{"compound": "orthorhombic TiW intermetallic", "space_group": "Cmmm, No. 65", "system": "(0 1 0) surface, d_slab = 13.7 Å", "method": "PBE", "electronic DOS in a window of about ±0.2 eV centered on the Fermi energy [states/eV per atom]": 1.463}
{"compound": "Mg2Ti3SnO10", "space_group": "Cm", "method": "PBE", "remark": "doubtful: it includes the strain energy of another functional's geometry", "formation energy per atom [eV atom⁻¹]": -2.64}
{"compound": "insoluble anhydrite (CaSO4)", "system": "(0 0 1) surface, d_slab = 10.5 Å", "method": "PBEsol0", "computed VBM–CBM gap [eV]": 7.97}
{"compound": "monoclinic aluminum gallium antimonide (Al2GaSb3)", "space_group": "Cc, No. 9", "method": "r2SCAN", "volume [Å³/atom]": 29.3}
{"compound": "hexagonal ordered CdTe0.75Se0.25", "space_group": "P63mc, No. 186", "method": "r2SCAN", "remark": "doubtful: it includes the strain energy of another functional's geometry", "mixing energy relative to CdTe and CdSe in the P63mc structure [meV/atom]": 7.036}
{"compound": "fcc Pd(1 1 0) surface", "system": "d_slab = 5.5 Å", "method": "MEAM (force field)", "γ_surf [J/m²]": 1.73, "measured": "Pd (fcc, Fm-3m): mean surface energy 2.1 J/m²"}
{"compound": "monoclinic yttrium scandium indium nitride (YSc3InN5)", "space_group": "Cm, No. 8", "system": "neutral Sc vacancy (site 1 of 3), 30-site supercell", "method": "PBEsol", "net spin magnetization integrated over the cell [μB]": 0.904, "max. atomic spin moment m_s [μB]": 0.110}
{"compound": "trigonal ScCoTeSe", "space_group": "P3m1, No. 156", "method": "PET-OMat-S (machine-learned potential)", "remark": "without LO-TO splitting", "highest optical phonon frequency at Γ [cm⁻¹]": 241}
{"compound": "trigonal TiAsCl", "space_group": "P3m1, No. 156", "system": "nanosheet, thickness of 2 layers", "method": "HSEsol", "computed smallest valence-to-conduction band gap at the same k-point [eV]": 1.250}
{"compound": "rhombohedral ordered LiTa0.5Nb0.5O3", "space_group": "R3, No. 146", "method": "PBEsol", "computed maximum bandgap in the neighbourhood of the Fermi energy [eV]": 3.594, "computed ε(lowest unoccupied) − ε(highest occupied) [eV]": 3.594}
{"compound": "Ga2AlN3", "space_group": "Cm", "system": "neutral N vacancy (site 3 of 6), 36-atom cell", "method": "r2SCAN", "net spin magnetization integrated over the cell [μB]": 1, "max. atomic spin moment m_s [μB]": 0.069}
{"compound": "trigonal Si2CGe(11-20) surface", "space_group": "P3m1, No. 156", "system": "d_slab = 3.5 Å", "method": "r2SCAN", "ionization potential (IP) [eV]": 4.73}
{"compound": "monoclinic ordered Al0.75Ga0.25P(0 1 0) surface", "space_group": "Cm, No. 8", "system": "d_slab = 3.9 Å", "method": "PBE0@PBE", "computed smallest valence-to-conduction band gap at the same k-point [eV]": 3.760}
{"compound": "hexagonal titanium selenide (Ti3Se4)", "space_group": "P63/m, No. 176", "system": "(0001) surface, d_slab = 3.6 Å", "method": "LDA", "remark": "doubtful: it includes the strain energy of another functional's geometry", "γ_surf [J/m²]": 0.68}
{"compound": "SnGe3Si8", "space_group": "P3m1", "system": "P substituting for Si (site 4 of 8), 1 in 24", "method": "r2SCAN+rVV10", "remark": "doubtful: it includes the strain energy of another functional's geometry", "substitution energy [eV]": 0.53}
{"compound": "rhombohedral ordered Cd0.75Hg0.25Se0.125S0.125Te0.75", "space_group": "R3m, No. 160", "method": "PBEsol+D3(BJ)", "remark": "doubtful: the gap is so narrow that the bands may be inverted", "hole effective mass m_h* harmonically averaged over directions [m_0]": 0.073}